Calculations on PdS2O7 (No. 14) with DFT-r2SCAN yield a hole effective mass at 2° from the a axis of 3.6 m_e, a hole mass along the b-axis of 6.9 m_e and an effective mass of holes at 2° to the ab-plane normal of 30 m_e.
With r2SCAN+U+rVV10, we obtain for CsKMn2Cl6 (C2/c) a hole effective mass at 4° from the a axis of 11 m_e and a hole mass along the b-axis of 16 m_e.
With r2SCAN+rVV10, we obtain for C13H16N6O (No. 2) an effective mass of holes at an angle of 18° to [1−11] of 2.0 m_e, a hole effective mass m_h* at 19° from [010] of 5.3 m_e and a hole mass 29° off the bc-plane normal of 10 m_e.
Calculations on clinopyroxene CoGeO3 with r2SCAN+U yield a c-axis hole mass m_h,c of 3.6 m_e.
With r2SCAN+rVV10, we obtain for RbAtBr2 (No. 166) a m_h (∥ ab) of 4.1 m_e and a c-axis hole mass m_h,c of 1.9 m_e.
Calculations on C7H4BrNO3 (P21/c) with r2SCAN+rVV10 yield a hole mass along the b-axis of 9.4 m_e, an effective mass of holes at an angle of 15° to [10−1] of 30 m_e and an effective mass of holes at an angle of 19° to [101] of 33 m_e.
Calculations on SrWF6 (P-1) with r2SCAN+U yield an effective mass of holes at an angle of 12° to [01−1] of 32 m_e.
With r2SCAN+rVV10, we obtain for C28H18N4O8Zn2 (No. 2) a hole effective mass along b* of 8.8 m_e, a valence-band hole effective mass at an angle of 8° to c of 13 m_e and a hole mass 12° off the bc-plane normal of 23 m_e.
Calculations on K3Bi2(AsO4)3 (C2/c) with DFT-r2SCAN yield a hole mass 18° off the bc-plane normal of 2.6 m_e and a valence-band hole effective mass at an angle of 18° to c of 6.6 m_e.
With r2SCAN+rVV10, we obtain for C2H10ClN2O2P (No. 4) a hole mass along the b-axis of 1.5 m_e and a hole effective mass at 8° from the a axis of 43 m_e.
Calculations on K2CaCeTe4 (No. 10) with r2SCAN+rVV10 yield a hole mass along the b-axis of 0.78 m_e, an effective hole mass m_h along the reciprocal axis a* of 1.6 m_e and a c-axis hole mass m_h,c of 4.2 m_e.
With r2SCAN+rVV10, we obtain for AgAl2Te3Br (No. 8) a hole mass along the b-axis of 0.25 m_e, a valence-band hole effective mass at an angle of 5° to c of 1.4 m_e and a hole mass 5° off the bc-plane normal of 13 m_e.
With DFT-r2SCAN, we obtain for Na5Al(PO4)2F2 (No. 147) a m_h (∥ ab) of 8.6 m_e.
Calculations on Cs2BaAs2O6 (No. 12) with DFT-r2SCAN yield a valence-band hole effective mass at an angle of 3° to c of 1.1 m_e, a hole mass along the b-axis of 1.7 m_e and a hole mass 3° off the bc-plane normal of 6.0 m_e.
Calculations on K2SCl4 (No. 139) with r2SCAN+rVV10 yield a m_h (∥ ab) of 6.2 m_e.
Calculations on GaAtCl (No. 12) with r2SCAN+rVV10 yield a hole effective mass at 16° from the a axis of 0.44 m_e, a hole mass along the b-axis of 1.7 m_e and an effective mass of holes at 16° to the ab-plane normal of 2.4 m_e.